Simulation summary

Compound, Symmetry, Case, Method, Remark, Result, measured
NiCo₃Si₈, Pm3̄m, "neutral antisite Ni on the Si sublattice, 24-atom supercell, referenced to the pure elements", GGA-PBE, -, formation energy 1.02 eV, -
IrPdGe, P4/nmm, -, PET-MAD-S 1.6 (machine-learned potential), -, atomic volume 15.7 Å³/atom, -
AlAgSb₄O₁₂, P2/m, -, GGA-PBEsol, -, "lattice parameter a 4.494 Å; length of lattice vector b 9.121 Å; cell parameter along the c axis 5.219 Å; ∠(a, c) of the conventional cell 91.04 °", -
orthorhombic germanium monosulfide, Pnma, "substitutional P impurity at the S site, 1 out of 16", r²SCAN+rVV10, -, "lattice parameter a 10.48 Å; length of lattice vector b 3.572 Å; cell parameter along the c axis 4.478 Å; doped-site bond distance d_avg, averaged over the 3 nearest neighbours 2.394 Å; ΔV/V (per-atom volumes) -1.141 %", -
NaCl-type ytterbium monosulfide(001) slab, -, thickness t = 8.5 Å, SCAN, 4f levels left out, EA 2.64 eV, -
CGeSi₄(010) slab, Imm2, thickness t = 5.4 Å, GGA-PBEsol, -, surface energy σ 1.25 J/m², -
SnGeSe2, Pmc21, -, rVV10, -, heat of formation -0.36 eV atom⁻¹, -
Tl3AsSe2S, Cm, "(010) surface, 9.6 Å film", HSE06@PBE, -, ionization potential 5.08 eV, -
wurtzite zinc oxide, -, -, GGA-PBEsol, -, lattice parameter a 3.238 Å; cell parameter along the c axis 5.226 Å; ρ 5.698 g/cm^3; mean nearest-neighbour (NN) spacing 1.973 Å; separation of the closest pair of atoms 1.973 Å, "a = 3.249, c = 5.207 Å (wurtzite, 298 K, natural zincite), density = 5.61 g/cm³ (zincite)"
CGeSi₆, P3m1, "substitutional As impurity at the Ge site, 1 out of 4", GGA-PBE, -, density of electronic states g(E) within roughly 0.4 eV on either side of the Fermi level 0.136 states/eV per atom, -
ScAl3O6, Cm, -, HSE03, -, calculated largest gap near EF 5.981 eV; calculated energy of the lowest unoccupied state relative to the highest occupied state 5.981 eV, -
PtSnZr₂S₈, C2/m, "isolated sheet, 2 ML", LDA, -, ionization potential 6.56 eV, -
Sn8Ge4PbSi3, P3m1, -, LDA, -, density of electronic states g(E) within roughly 0.4 eV on either side of the Fermi level 0.226 states/eV per atom, -
SiGeN₂O, P2₁, -, GGA-PBE, -, atomic volume 13.2 Å³/atom, -
Mn₂SrO₄, C2/c, "substitutional Zn impurity at the Mn site (site 1 of 2), 1 out of 8", HSE06, -, calculated largest gap near EF 2.807 eV; calculated energy of the lowest unoccupied state relative to the highest occupied state 0.611 eV; total spin moment per cell 5 μB; maximum local spin moment 3.211 μB, -
cubic Sn₃Y(111) slab, -, thickness t = 10.7 Å, GGA-PBE, -, work function Φ 3.83 eV, -
ZnCd₂S₂Se, Imm2, -, GGA-PBE, -, lattice parameter a 4.112 Å; length of lattice vector b 4.146 Å; cell parameter along the c axis 17.73 Å; ρ 4.762 g/cm^3; mean nearest-neighbour (NN) spacing 2.498 Å; separation of the closest pair of atoms 2.406 Å, -
ordered Sc₀.₅Al₀.₅N(110) slab, P4/mmm, thickness t = 12.8 Å, WC, doubtful: it includes the strain energy of another functional's geometry, surface energy σ 1.08 J/m², -
TiNbO₄(100) slab, I4̄m2, thickness t = 7.8 Å, GGA-PBEsol, -, mean nearest-neighbour (NN) spacing 1.876 Å; extent of the slab's atomic coordinates along the surface normal 6.195 Å; separation of the closest pair of atoms 1.776 Å, -
NiPd(112̄0) slab, R3̄m, thickness t = 6.6 Å, LDA, -, density of electronic states g(E) within roughly 0.2 eV on either side of the Fermi level 1.609 states/eV per atom; spin polarisation near the Fermi level -72.91 %; maximum local spin moment 0.872 μB, -
CdGeN₂ (cadmium germanium nitride), P3m1, "(112̄0) face, thickness t = 8.2 Å", MACE-MPA-0 (machine-learned potential), -, surface energy σ 0.67 J/m², -
CsCl-type MnHg, Pm-3m, "neutral Hg-on-Mn antisite, 32-atom cell", GGA-PBE, -, "avg. 1NN radial relaxation around the defect (+ outward, − inward) 0.082 Å; largest displacement magnitude among host-lattice atoms 0.082 Å", -
pyrite-type gold diantimonide, -, "neutral Au-site vacancy, 24-atom simulation cell, Au-rich chemical potentials", GGA-PBE, -, formation energy 1.31 eV, -
ordered Si₀.₅Ge₀.₅, Pm, "neutral Si-site vacancy (site 1 of 4), 32-atom simulation cell, Ge-rich chemical potentials", PW91, doubtful: it includes the strain energy of another functional's geometry, formation energy 3.05 eV, -
WVN₂, Imm2, -, PET-OMAD-S (machine-learned potential), -, min. optical phonon freq. at Γ (imag. as negative) 261.0 cm-1, -
AlGaPSb, Cm, "neutral antisite Al on the Ga sublattice, -1.5% biaxial strain in the (101̄0) plane of the ordered structure, 36-atom supercell, referenced to the pure elements", GGA-PBEsol, -, formation energy -0.04 eV, -
fcc lead(001) slab, -, thickness t = 9.8 Å, GGA-PBEsol, -, density of electronic states g(E) within roughly 0.2 eV on either side of the Fermi level 0.439 states/eV per atom, -
MoTa₂(001) slab, Fmmm, thickness t = 13.6 Å, PET-MAD-S 1.6 (machine-learned potential), -, surface energy σ 2.61 J/m², -
hexagonal diamond silicon(112̄0) slab, -, 7.6 Å thick hydrogen-passivated film, HSE06, -, ionization potential 5.35 eV, -
AlGaTi, I4̄m2, "substitutional Ni impurity at the Al site (next to 8 Al and 4 Ti), 1 out of 8", LDA, doubtful: it includes the strain energy of another functional's geometry, energy of substitution -0.19 eV, -
SnGe₂Se₃(112̄0) slab, P3m1, thickness t = 4.0 Å, GGA-PBEsol, -, calculated minimum direct energy gap 1.263 eV, -
1T-TiSSe, -, -, PET-OMAD-S (machine-learned potential), doubtful: it includes the strain energy of another functional's geometry, heat of formation -1.26 eV atom⁻¹, -